{"compound": "PbCd5Se6", "space_group": "R3", "method": "optPBE-vdW", "energy of formation [eV per atom]": -0.6}
{"compound": "Sc3Al2N5", "space_group": "I4/mmm", "method": "PBEsol", "energy of formation [eV per atom]": -1.7}
{"compound": "AgCu5", "space_group": "#47", "method": "RPA@r²SCAN", "energy of formation [eV per atom]": 0.0}
{"compound": "BaCaGe2O6", "space_group": "#225", "method": "SCAN", "energy of formation [eV per atom]": -2.4}